compound	symmetry	case	functional	volume [Å³/atom]
CuxAg1−xGaTe2 (x = 0.25)	I-42d	random substitutional alloy	r2SCAN+rVV10	29.3